First-principles data

With rev-vdW-DF2//r²SCAN+rVV10, we obtain for the reaction O-H* + SiH2(NEt2)2 → O-SiH2(NEt2)* + HNEt2 (SiH2(NEt2)2 = bis(diethylamino)silane) at a full inhibitor layer of (dimethylamino)trimethylsilane (bound by SiMe3(NMe2) + H* → SiC3H9* + C2H7N; 0.7 per nm²) on amorphous SiO2 with a methylated surface, used as a model of SiOCH, having 2.8 Si-CH3 and 1.4 OH per square nanometer (supercell area of 1.45 nm²) (remark: not checked against measurements; a higher saddle may lie on the way; an unconfirmed saddle; one patch of a glass that a learned potential made; the slab may have a lower form) a transition-state energy referenced to the reactants at infinite separation of 0.30 eV, an Ea from the adsorbed state of 1.02 eV and a transition-state energy difference between the inhibited and uninhibited surfaces (inhibited − uninhibited, each at its best site) of 0.85 eV. With r²SCAN, we obtain for an interstitial N atom in molybdenum (at the global minimum of its migration energy profile) (remark: the same calculation in PBEsol missed its lab check) a lowest eigenvalue of the elastic dipole tensor (positive for lattice expansion) of 6.6 eV, an intermediate principal elastic dipole component (sign convention: positive = expansive) of 6.6 eV and a highest principal component of the elastic dipole tensor, P_max (positive for expansion of the host) of 26.9 eV. With r²SCAN, we obtain for wz-GaN with Si and compensating vacancies on 18.8% and 6.25% of the cation lattice sites, respectively (0 GPa, Ga36Si9N48 quasirandom supercell, single configuration) (remark: the same calculation in r2SCAN+rVV10 missed its lab check) an ε∞,⊥ of 5.04 and a high-frequency dielectric constant parallel to the c axis of 5.18. With r²SCAN-D4//ωB97X-D3(BJ), we obtain for the gas-phase silylation HfCl4 + SiH4 → Hf(SiH3)Cl3 + HCl (remark: not checked against measurements) an enthalpy of reaction at 298 K of 203.3 kJ mol⁻¹.